Calculated properties

| Compound | Space group | Case | Functional | Remark | Result |
|---|---|---|---|---|---|
| L12 TaIr3 | Pm-3m | at 6 GPa | PET-MAD-S 1.6 (machine-learned potential) | without LO-TO splitting | maximum zone-center phonon frequency (no LO-TO splitting) 181 cm-1 |
| 1T-VSe2 | P-3m1 | - | r2SCAN+rVV10 | - | average volume per atom 20.5 Å³/atom |
| Ra2MgF6 | I4/mmm | - | HISS | - | calculated minimum direct band gap 9.649 eV |
| AgBO2 | C2/m | - | DFT (r2SCAN) | - | lowest optical-branch frequency at the BZ center (negative for an imaginary mode) 88.16 cm-1 |
| Ga3AlPN3 | Pm | +1.6% uniaxial strain along [100] | DFT (r2SCAN) | - | average volume per atom 13.2 Å³/atom |
| Rb2NaLiSe2 | P-4m2 | - | WC | without LO-TO splitting | maximum zone-center phonon frequency (no LO-TO splitting) 291 cm-1 |
| ZrNbAs | P4/nmm | - | AM05 | - | DOS within ~0.2 eV of E_F 0.609 states/eV per atom |
| Mg3SSe2 | P3m1 | - | MACE-MPA-0 (machine-learned potential) | - | B_0 49 GPa |
| W2O3 | P63/mmc | - | rVV10 | - | E_form -1.21 eV/atom |
| Rb2AgRhH6 | P-3m1 | - | r2SCAN+D3(BJ)-ATM | - | average electronic part of the relative permittivity 3.464; mean long-wavelength refractive index 1.861; linear birefringence (e-ray index minus o-ray index) 0.389 |
| AuIn3As2Te2 | P-4m2 | at 4 GPa | r2SCAN+D4+SOC | - | average volume per atom 28.6 Å³/atom |
| CaFeBiHfO6 | R3 | - | MS-B86bl | not the ground state | average volume per atom 13.6 Å³/atom |